When SnHfC₂ (No. 115) is calculated with PET-MAD-S 1.6 (machine-learned potential), the second-order elastic constant C44 is 63.07 GPa, the isotropic Poisson ratio (VRH) is 0.332, the longitudinal wave speed cL in a polycrystal is 5.098 km s⁻¹, the speed of sound (shear waves, polycrystal) is 2.557 km s⁻¹ and the θD^el is 338.8 K.
When NbTi₂C₂N (No. 107) is calculated with PBEsol, the intrinsic resistivity at 300 K is 20 μΩ-cm.